Ir₂Ga₅ (space group C2/c, No. 15), -1% uniaxial deformation along [010] / r²SCAN / D(E) averaged from about 0.4 eV below to about 0.4 eV above EF 0.167 states/eV per atom / elastic strain energy 0.955 meV atom⁻¹ / uniaxial tensile stress (negative in compression) -1.861 GPa
TiPt₄Al₃ (space group P4/mmm, No. 123) / mBEEF (remark: doubtful: it includes the strain energy of another functional's geometry) / formation energy from the elements -1.13 eV/atom
Nb₇Ni₆ mu phase, +2% uniaxial deformation along [11̄00] / EV93 / theoretical band gap 0.00 eV
SnSi₄O₉ (space group C2, No. 5), P = 3 GPa / r2SCAN+rVV10 / theoretical lowest direct band-gap energy E_dir 3.639 eV
CdGeTeO6 (space group P312) / HSE06 / formation energy from the elements -1.36 eV/atom
SrMoO₄ (strontium molybdate) (space group I4₁/amd, No. 141) / HSE06 / theoretical density 4.055 g/cm3 / average nearest-neighbor distance ⟨dNN⟩ 1.888 Å / unit-cell parameter a 7.697 Å / c-axis lattice parameter 6.845 Å / Sr-site bond length averaged over the 8 nearest neighbours 2.631 Å; vs experiment: SrMoO4 (scheelite, I41/a): density = 4.662 g/cm³
Cs₅CuO₂Te (space group P4/mmm, No. 123) / PBEsol / V/N 36.5 Å3/atom
BeSnPAs (space group I212121) / PBEsol / unit-cell parameter a 5.472 Å / b 5.476 Å / c-axis lattice parameter 11.04 Å / theoretical density 4.691 g/cm3 / average nearest-neighbor distance ⟨dNN⟩ 2.287 Å
Cu₄PbSiS₄Se₂ (space group Cm, No. 8) / PET-MAD-S 1.6 (machine-learned potential) / bulk modulus 64 GPa
Zn₃N₂ (zinc nitride) (space group R3̄c, No. 167) / PET-OMat-S (machine-learned potential) / bulk modulus 134 GPa
BeCu2PbTe4 (space group Ama2) / SevenNet-0 (machine-learned potential) / V/N 28.8 Å3/atom
BAl₆P₆Sb (space group R3m, No. 160) / AM05 / D(E) averaged from about 0.4 eV below to about 0.4 eV above EF 0.098 states/eV per atom